{"compound": "CuTaS3", "space_group": "Pnma", "method": "r2SCAN+rVV10", "theoretical density [g/cc]": 5.83, "decomposition energy (negative if stable) [meV/atom]": -47, "atomization energy per atom [eV atom⁻¹]": 5.23}
{"compound": "zinc metagermanate ilmenite", "system": "interstitial Ga (Ga_{i})", "method": "the study of a defect (r2SCAN, against HSE06's band edges, with one trapped carrier's self-interaction removed)", "defect formation enthalpy at mid-gap E_F under the growth conditions most favourable to the defect [eV]": 0.63, "interstitial formation energy at mid-gap (elemental reference) [eV]": -0.61}
{"compound": "KCd4As3", "space_group": "R-3m", "method": "r2SCAN meta-GGA", "modulus of elasticity in shear [GPa]": 21, "E [GPa]": 54}
{"compound": "Fe3AlSi2", "space_group": "P4/mmm, tetragonal", "system": "face: (1 1 0)", "method": "r2SCAN meta-GGA", "E_surf of the energetically most favourable (110) termination [J/m^2]": 2.22}